cadmium indate (I41/amd, No. 141), Si-on-In substitution, 1 out of 8 / PET-OMAD-S (machine-learned potential) / energy of substitution -2.31 eV
MgAl3 (Cmmm, No. 65), neutral Al-on-Mg antisite defect, 32-atom simulation cell, Mg-rich chemical potentials / DFT-r2SCAN (remark: doubtful: it includes the strain energy of another functional's geometry) / defect formation enthalpy ΔH_f -0.03 eV